Computed values

transition-state theory on r2SCAN+rVV10 run on amorphous Al2SiO5, reaction Si-O + HF → Si-F + H-O of one molecule with one Si-O bond, at one 1.63 Å bond picked as typical, with the attacked Si bonded to 4 O, and the leaving O to 2 Si at an angle of 170° to the bond (remark: not checked against measurements; a learned potential made the glass; other bonds change too; the highest of 2 saddles; includes the molecule's move from another atom, where it may react more easily; rough, as the saddle's unstable mode wasn't resolved; no tunnelling or back reaction) finished: decadic logarithm of the kinetic prefactor in s⁻¹ with the zero-point vibrational term at 25 °C = 12.1, decadic logarithm of the kinetic prefactor in s⁻¹ with the zero-point vibrational term at 400 °C = 12.6, decadic logarithm of the kinetic prefactor in s⁻¹ with the zero-point vibrational term at 900 °C = 12.8
transition-state theory on r2SCAN+rVV10 run on P-doped silica glass (PSG, atomic P/Si = 1/8, Si32P4O74 supercell), reaction P=O + NH3 → P(NH2)-OH of one molecule with one P=O bond, at one 1.45 Å bond picked as typical, with the attacked P bonded to 4 O, and the double bond's O to 1 P (remark: not checked against measurements; the glass is a bond-switching model; no tunnelling or back reaction) finished: decadic logarithm of the kinetic prefactor in s⁻¹ with the zero-point vibrational term at 25 °C = 12.1, log10 of the reaction rate constant k in s⁻¹ at 400 °C, starting from the molecular precursor state beside the bond = -2.5, log₁₀ k_eff (effective rate per bond in s⁻¹, equilibrium with 1 bar gas, 400 °C) = -5.3, decadic logarithm of the kinetic prefactor in s⁻¹ with the zero-point vibrational term at 400 °C = 11.2, log10 of the reaction rate constant k in s⁻¹ at 900 °C, starting from the molecular precursor state beside the bond = 3.0, log₁₀ k_eff (effective rate per bond in s⁻¹, equilibrium with 1 bar gas, 900 °C) = -0.7
transition-state theory on r2SCAN+rVV10 run on amorphous SiO2 containing one OH for every six silicon atoms (simulated as Si36O75H6), reaction Si-OH + H2 → Si-H + H2O of one molecule with one Si-OH bond, at a 1.62 Å scissile bond chosen as representative, where the attacked silicon has 4 O ligands and the leaving oxygen binds 1 H and 1 Si at 116° to the bond (remark: not checked against measurements; the glass is a bond-switching model; no tunnelling or back reaction) finished: decadic logarithm of the kinetic prefactor in s⁻¹ with the zero-point vibrational term at 900 °C = 11.3
transition-state theory on r2SCAN+rVV10 run on hydrogenated amorphous silicon-carbon alloy (a-SiC:H) with 42 at.% H (model composition Si40C44H60), reaction Si-CH3 + H2O → Si-OH + CH4 of one molecule with one Si-CH3 bond, a single bond of length 1.85 Å selected for low TS energy, target Si bound to 4 C, departing C bound to 3 H plus 1 Si at 105°, 111° and 116° from the bond (remark: not checked against measurements; the glass is a bond-switching model; no tunnelling or back reaction) finished: decadic logarithm of the kinetic prefactor in s⁻¹ with the zero-point vibrational term at 900 °C = 12.5
transition-state theory on r2SCAN+rVV10 run on porous organosilicate glass (SiCOH) with a CH3:Si ratio of 2:3 (Si27C18O45H54 model), reaction Si-O + HCl → Si-Cl + H-O of one molecule with one Si-O bond, one representative site, d(Si–O) = 1.61 Å, ∠Si–O–Si = 149°, attacked Si bound to 4 O, leaving O to 2 Si (remark: not checked against measurements; the glass is a bond-switching model; rough, as the saddle's unstable mode wasn't resolved; no tunnelling or back reaction) finished: decadic logarithm of the kinetic prefactor in s⁻¹ with the zero-point vibrational term at 25 °C = 10.7, log10 of the reaction rate constant k in s⁻¹ at 400 °C, starting from the molecular precursor state beside the bond = -2.0, log₁₀ k_eff (effective rate per bond in s⁻¹, equilibrium with 1 bar gas, 400 °C) = -5.8, decadic logarithm of the kinetic prefactor in s⁻¹ with the zero-point vibrational term at 400 °C = 11.0, log10 of the reaction rate constant k in s⁻¹ at 900 °C, starting from the molecular precursor state beside the bond = 3.6, log₁₀ k_eff (effective rate per bond in s⁻¹, equilibrium with 1 bar gas, 900 °C) = -1.1
transition-state theory on r2SCAN+rVV10 run on TiSi2O6 (amorphous), reaction Ti-O + H2O → Ti-OH + H-O of one molecule with one Ti-O bond, at a 1.8 Å scissile bond chosen as representative, where the attacked titanium has 5 O ligands and the leaving oxygen binds 1 Si and 1 Ti at 123° to the bond (remark: not checked against measurements; a learned potential made the glass; other bonds change too; includes the molecule's move from another atom, where it may react more easily; rough, as the saddle's unstable mode wasn't resolved; the attacked bond doesn't fully break; a higher saddle may lie on the way; no tunnelling or back reaction) finished: decadic logarithm of the kinetic prefactor in s⁻¹ with the zero-point vibrational term at 25 °C = 14.2, decadic logarithm of the kinetic prefactor in s⁻¹ with the zero-point vibrational term at 400 °C = 13.7, decadic logarithm of the kinetic prefactor in s⁻¹ with the zero-point vibrational term at 900 °C = 13.5
transition-state theory on r2SCAN+rVV10 run on B- and P-doped silica glass with B:P:Si = 3:2:14 (simulated as Si28B6P4O75), reaction Si-O + HF → Si-F + H-O of one molecule with one Si-O bond, at one Si–O–B site with a 130° angle, chosen for a low-energy product, scissile bond 1.61 Å, 4 O on the attacked Si, 1 B and 1 Si on the leaving O (remark: not checked against measurements; the glass is a bond-switching model; no tunnelling or back reaction) finished: decadic logarithm of the kinetic prefactor in s⁻¹ with the zero-point vibrational term at 25 °C = 13.8, log10 of the reaction rate constant k in s⁻¹ at 400 °C, starting from the molecular precursor state beside the bond = 2.3, log₁₀ k_eff (effective rate per bond in s⁻¹, equilibrium with 1 bar gas, 400 °C) = -2.7, decadic logarithm of the kinetic prefactor in s⁻¹ with the zero-point vibrational term at 400 °C = 13.0, log10 of the reaction rate constant k in s⁻¹ at 900 °C, starting from the molecular precursor state beside the bond = 6.6, log₁₀ k_eff (effective rate per bond in s⁻¹, equilibrium with 1 bar gas, 900 °C) = 0.9
transition-state theory on r2SCAN+rVV10 run on amorphous SiO2, reaction Si-O + H2O → Si-OH + H-O of one molecule with one Si-O bond, at one 1.63 Å bond picked for a low transition state, with the attacked Si bonded to 4 O, and the leaving O to 2 Si at an angle of 117° to the bond (remark: not checked against measurements; a learned potential made the glass; the attacked bond doesn't fully break; no tunnelling or back reaction) finished: decadic logarithm of the kinetic prefactor in s⁻¹ with the zero-point vibrational term at 900 °C = 11.5
transition-state theory on r2SCAN+rVV10 run on amorphous SiOCN with 11% H (modelled as Si40O40N18C10H14), reaction Si-N + H2 → Si-H + H-N of one molecule with one Si-N bond, at one 1.74 Å bond picked for a low transition state, with the attacked Si bonded to 1 O, 1 N and 2 C, and the leaving N to 1 H and 2 Si at angles of 113° and 121° to the bond (remark: not checked against measurements; the glass is a bond-switching model; the highest of 2 saddles; no tunnelling or back reaction) finished: decadic logarithm of the kinetic prefactor in s⁻¹ with the zero-point vibrational term at 25 °C = 9.5, log10 of the reaction rate constant k in s⁻¹ at 400 °C, starting from the molecular precursor state beside the bond = -4.8, log₁₀ k_eff (effective rate per bond in s⁻¹, equilibrium with 1 bar gas, 400 °C) = -7.3, decadic logarithm of the kinetic prefactor in s⁻¹ with the zero-point vibrational term at 400 °C = 9.4, log10 of the reaction rate constant k in s⁻¹ at 900 °C, starting from the molecular precursor state beside the bond = 1.1, log₁₀ k_eff (effective rate per bond in s⁻¹, equilibrium with 1 bar gas, 900 °C) = -1.5
transition-state theory on r2SCAN+rVV10 run on amorphous SiOₓ with x = 1.75 (modelled as Si40O70), reaction Si-O + H2O → Si-OH + H-O of one molecule with one Si-O bond, at one 1.63 Å bond picked for a low transition state, with the attacked Si bonded to 4 O, and the leaving O to 2 Si at an angle of 137° to the bond (remark: not checked against measurements; the glass is a bond-switching model; no tunnelling or back reaction) finished: decadic logarithm of the kinetic prefactor in s⁻¹ with the zero-point vibrational term at 25 °C = 12.9, log10 of the reaction rate constant k in s⁻¹ at 400 °C, starting from the molecular precursor state beside the bond = 5.7, log₁₀ k_eff (effective rate per bond in s⁻¹, equilibrium with 1 bar gas, 400 °C) = 2.9, decadic logarithm of the kinetic prefactor in s⁻¹ with the zero-point vibrational term at 400 °C = 12.0, log10 of the reaction rate constant k in s⁻¹ at 900 °C, starting from the molecular precursor state beside the bond = 8.1, log₁₀ k_eff (effective rate per bond in s⁻¹, equilibrium with 1 bar gas, 900 °C) = 4.0
transition-state theory on r2SCAN+rVV10 run on non-crystalline SiCN hydrogenated to 39 at.% H (cell formula Si36N22C28H54), reaction Si-N + NH3 → Si-NH2 + H-N of one molecule with one Si-N bond, attack at Si bearing 2 N and 2 C, one 1.72 Å bond chosen as representative, leaving N attached to 3 Si with its other bonds 113° and 121° from it (remark: not checked against measurements; the glass is a bond-switching model; the attacked bond doesn't fully break; a higher saddle may lie on the way; no tunnelling or back reaction) finished: decadic logarithm of the kinetic prefactor in s⁻¹ with the zero-point vibrational term at 25 °C = 11.1, log10 of the reaction rate constant k in s⁻¹ at 400 °C, starting from the molecular precursor state beside the bond = -9.0, log₁₀ k_eff (effective rate per bond in s⁻¹, equilibrium with 1 bar gas, 400 °C) = -11.2, decadic logarithm of the kinetic prefactor in s⁻¹ with the zero-point vibrational term at 400 °C = 10.2, log10 of the reaction rate constant k in s⁻¹ at 900 °C, starting from the molecular precursor state beside the bond = -1.1, log₁₀ k_eff (effective rate per bond in s⁻¹, equilibrium with 1 bar gas, 900 °C) = -4.2
transition-state theory on r2SCAN+rVV10 run on HfO2 (amorphous), reaction Hf-O + H2 → Hf-H + H-O of one molecule with one Hf-O bond, one representative bond of length 2.17 Å between the attacked Hf (bound to 7 O) and the departing O (bound to 4 Hf, at 101°, 106° and 130° to the bond) (remark: not checked against measurements; a learned potential made the glass; rough, as the saddle's unstable mode wasn't resolved; the attacked bond doesn't fully break; no tunnelling or back reaction) finished: decadic logarithm of the kinetic prefactor in s⁻¹ with the zero-point vibrational term at 25 °C = 12.0, decadic logarithm of the kinetic prefactor in s⁻¹ with the zero-point vibrational term at 400 °C = 12.2, decadic logarithm of the kinetic prefactor in s⁻¹ with the zero-point vibrational term at 900 °C = 12.1
transition-state theory on r2SCAN+rVV10 run on Na2Si2O5 (amorphous), reaction Si-O + H2O → Si-OH + H-O of one molecule with one Si-O bond, one representative site: d(Si–O) = 1.63 Å, attacked Si neighbors 4 O, leaving O neighbors 2 Si + 1 Na, ∠Si–O–X = 117°, 122° from this bond (remark: not checked against measurements; a learned potential made the glass; other bonds change too; the highest of 2 saddles; includes the molecule's move from another atom, where it may react more easily; rough, as the saddle's unstable mode wasn't resolved; a higher saddle may lie on the way; no tunnelling or back reaction) finished: decadic logarithm of the kinetic prefactor in s⁻¹ with the zero-point vibrational term at 25 °C = 12.8, decadic logarithm of the kinetic prefactor in s⁻¹ with the zero-point vibrational term at 400 °C = 12.5, decadic logarithm of the kinetic prefactor in s⁻¹ with the zero-point vibrational term at 900 °C = 12.4
transition-state theory on r2SCAN+rVV10 run on GeS2 (amorphous), reaction Ge-S + H2O → Ge-OH + H-S of one molecule with one Ge-S bond, one representative site, d(Ge–S) = 2.22 Å, ∠Ge–S–Ge = 100°, attacked Ge bound to 4 S, leaving S to 2 Ge (remark: not checked against measurements; a learned potential made the glass; rough, as the saddle's unstable mode wasn't resolved; a higher saddle may lie on the way; no tunnelling or back reaction) finished: decadic logarithm of the kinetic prefactor in s⁻¹ with the zero-point vibrational term at 25 °C = 13.1, log10 of the reaction rate constant k in s⁻¹ at 400 °C, starting from the molecular precursor state beside the bond = 4.6, log₁₀ k_eff (effective rate per bond in s⁻¹, equilibrium with 1 bar gas, 400 °C) = -1.0, decadic logarithm of the kinetic prefactor in s⁻¹ with the zero-point vibrational term at 400 °C = 12.3, log10 of the reaction rate constant k in s⁻¹ at 900 °C, starting from the molecular precursor state beside the bond = 7.6, log₁₀ k_eff (effective rate per bond in s⁻¹, equilibrium with 1 bar gas, 900 °C) = 1.4
transition-state theory on r2SCAN+rVV10 run on OSG network (SiCOH) of composition Si22C22O33H66 with as many CH3 groups as silicon atoms, reaction Si-O + H2O → Si-OH + H-O of one molecule with one Si-O bond, scission of a representative 1.62 Å bond, with 3 O and 1 C around the attacked silicon and 2 Si subtending 168° at the leaving oxygen (remark: not checked against measurements; the glass is a bond-switching model; no tunnelling or back reaction) finished: decadic logarithm of the kinetic prefactor in s⁻¹ with the zero-point vibrational term at 25 °C = 13.6, log10 of the reaction rate constant k in s⁻¹ at 400 °C, starting from the molecular precursor state beside the bond = 1.6, log₁₀ k_eff (effective rate per bond in s⁻¹, equilibrium with 1 bar gas, 400 °C) = -4.3, decadic logarithm of the kinetic prefactor in s⁻¹ with the zero-point vibrational term at 400 °C = 12.6, log10 of the reaction rate constant k in s⁻¹ at 900 °C, starting from the molecular precursor state beside the bond = 5.9, log₁₀ k_eff (effective rate per bond in s⁻¹, equilibrium with 1 bar gas, 900 °C) = -0.4
transition-state theory on r2SCAN+rVV10 run on Zr2Al2O7 (amorphous), reaction Al-O + NH3 → Al-NH2 + H-O of one molecule with one Al-O bond, at one 1.85 Å bond of the attacked AlO5 unit, selected for low transition-state energy, the leaving O bound to 1 Al and 3 Zr at 91°, 101° and 110° from the bond (remark: not checked against measurements; a learned potential made the glass; other bonds change too; the attacked bond doesn't fully break; no tunnelling or back reaction) finished: decadic logarithm of the kinetic prefactor in s⁻¹ with the zero-point vibrational term at 25 °C = 15.2, decadic logarithm of the kinetic prefactor in s⁻¹ with the zero-point vibrational term at 400 °C = 14.1, decadic logarithm of the kinetic prefactor in s⁻¹ with the zero-point vibrational term at 900 °C = 13.7
transition-state theory on r2SCAN+rVV10 run on Si30B8O72 model of borosilicate glass with four B for every 15 Si, reaction B-O + HF → B-F + H-O of one molecule with one B-O bond, one representative 1.36 Å B–O bond in a 143° B–O–Si linkage, with 3 O ligands on the attacked B and 1 B and 1 Si on the leaving O (remark: not checked against measurements; the glass is a bond-switching model; no tunnelling or back reaction) finished: decadic logarithm of the kinetic prefactor in s⁻¹ with the zero-point vibrational term at 900 °C = 12.1
transition-state theory on r2SCAN+rVV10 run on fluorosilicate glass (SiOF) with 7% F (modelled as Si36F8O68), reaction Si-O + HCl → Si-Cl + H-O of one molecule with one Si-O bond, at one 1.59 Å bond picked as typical, with the attacked Si bonded to 1 F and 3 O, and the leaving O to 2 Si at an angle of 153° to the bond (remark: not checked against measurements; the glass is a bond-switching model; rough, as the saddle's unstable mode wasn't resolved; the attacked bond doesn't fully break; no tunnelling or back reaction) finished: decadic logarithm of the kinetic prefactor in s⁻¹ with the zero-point vibrational term at 25 °C = 11.0, log10 of the reaction rate constant k in s⁻¹ at 400 °C, starting from the molecular precursor state beside the bond = -3.6, log₁₀ k_eff (effective rate per bond in s⁻¹, equilibrium with 1 bar gas, 400 °C) = -8.3, decadic logarithm of the kinetic prefactor in s⁻¹ with the zero-point vibrational term at 400 °C = 11.4, log10 of the reaction rate constant k in s⁻¹ at 900 °C, starting from the molecular precursor state beside the bond = 2.9, log₁₀ k_eff (effective rate per bond in s⁻¹, equilibrium with 1 bar gas, 900 °C) = -2.5
transition-state theory on r2SCAN+rVV10 run on Si32C16O48H32 model of organosilicate glass (SiCOH) in which one bridge in four is CH2, reaction Si-O + HCl → Si-Cl + H-O of one molecule with one Si-O bond, scission of a representative 1.63 Å bond, with 3 O and 1 C around the attacked silicon and 2 Si subtending 140° at the leaving oxygen (remark: not checked against measurements; the glass is a bond-switching model; the attacked bond doesn't fully break; no tunnelling or back reaction) finished: decadic logarithm of the kinetic prefactor in s⁻¹ with the zero-point vibrational term at 900 °C = 12.0
transition-state theory on r2SCAN+rVV10 run on amorphous organosilicate dielectric (SiCOH) averaging 0.33 methyl groups per silicon atom (simulated as Si30C10O55H30), reaction Si-CH3 + HCl → Si-Cl + CH4 of one molecule with one Si-CH3 bond, site selected for a low-lying product state, Si–C distance 1.84 Å, first shell of 3 O and 1 C for the attacked Si, 3 H and 1 Si for the leaving C, Si–C–neighbor angles 111°, 111°, 111° (remark: not checked against measurements; the glass is a bond-switching model; no tunnelling or back reaction) finished: decadic logarithm of the kinetic prefactor in s⁻¹ with the zero-point vibrational term at 900 °C = 11.6
transition-state theory on r2SCAN+rVV10 run on silicon-rich hydrogenated amorphous silicon nitride (SiN:H) with 13% H (modelled as Si52N56H16), reaction Si-Si + H2O → Si-OH + H-Si of one molecule with one Si-Si bond, at one 2.37 Å bond picked for a low product, with the attacked Si bonded to 3 N and 1 Si, and the leaving Si to 3 N and 1 Si at angles of 98°, 98° and 117° to the bond (remark: not checked against measurements; the glass is a bond-switching model; no tunnelling or back reaction) finished: decadic logarithm of the kinetic prefactor in s⁻¹ with the zero-point vibrational term at 25 °C = 15.2, log10 of the reaction rate constant k in s⁻¹ at 400 °C, starting from the molecular precursor state beside the bond = 0.2, log₁₀ k_eff (effective rate per bond in s⁻¹, equilibrium with 1 bar gas, 400 °C) = -12.1, decadic logarithm of the kinetic prefactor in s⁻¹ with the zero-point vibrational term at 400 °C = 13.9, log10 of the reaction rate constant k in s⁻¹ at 900 °C, starting from the molecular precursor state beside the bond = 5.6, log₁₀ k_eff (effective rate per bond in s⁻¹, equilibrium with 1 bar gas, 900 °C) = -4.9
transition-state theory on r2SCAN+rVV10 run on TiO2 (amorphous), reaction Ti-O + NH3 → Ti-NH2 + H-O of one molecule with one Ti-O bond, for cleavage of one 1.92 Å bond selected for a low transition-state energy, where the attacked Ti has 5 O neighbors and the departing O has 3 Ti neighbors, with angles of 105° and 114° to the bond at that O (remark: not checked against measurements; a learned potential made the glass; other bonds change too; includes the molecule's move from another atom, where it may react more easily; the attacked bond doesn't fully break; no tunnelling or back reaction) finished: decadic logarithm of the kinetic prefactor in s⁻¹ with the zero-point vibrational term at 25 °C = 14.6, decadic logarithm of the kinetic prefactor in s⁻¹ with the zero-point vibrational term at 400 °C = 13.5, decadic logarithm of the kinetic prefactor in s⁻¹ with the zero-point vibrational term at 900 °C = 13.2
transition-state theory on r2SCAN+rVV10 run on HfAl2O5 (amorphous), reaction Hf-O + H2O → Hf-OH + H-O of one molecule with one Hf-O bond, one site picked for a low TS, d(Hf–O) = 2.07 Å, CN(attacked Hf) = 7 O, CN(leaving O) = 2 Al + 1 Hf, angles to the bond at O = 103°, 104° (remark: not checked against measurements; a learned potential made the glass; other bonds change too; the attacked bond doesn't fully break; no tunnelling or back reaction) finished: decadic logarithm of the kinetic prefactor in s⁻¹ with the zero-point vibrational term at 25 °C = 14.7, decadic logarithm of the kinetic prefactor in s⁻¹ with the zero-point vibrational term at 400 °C = 13.7, decadic logarithm of the kinetic prefactor in s⁻¹ with the zero-point vibrational term at 900 °C = 13.5
transition-state theory on r2SCAN+rVV10 run on amorphous SiOₓ with x = 1.5 (modelled as Si44O66), reaction Si-Si + NH3 → Si-NH2 + H-Si of one molecule with one Si-Si bond, at one 2.36 Å bond picked for a low product, with the attacked Si bonded to 2 O and 2 Si, and the leaving Si to 2 O and 2 Si at angles of 97°, 115° and 117° to the bond (remark: not checked against measurements; the glass is a bond-switching model; other bonds change too; no tunnelling or back reaction) finished: decadic logarithm of the kinetic prefactor in s⁻¹ with the zero-point vibrational term at 25 °C = 14.8, log10 of the reaction rate constant k in s⁻¹ at 400 °C, starting from the molecular precursor state beside the bond = -13.0, log₁₀ k_eff (effective rate per bond in s⁻¹, equilibrium with 1 bar gas, 400 °C) = -16.0, decadic logarithm of the kinetic prefactor in s⁻¹ with the zero-point vibrational term at 400 °C = 13.5, log10 of the reaction rate constant k in s⁻¹ at 900 °C, starting from the molecular precursor state beside the bond = -2.1, log₁₀ k_eff (effective rate per bond in s⁻¹, equilibrium with 1 bar gas, 900 °C) = -6.9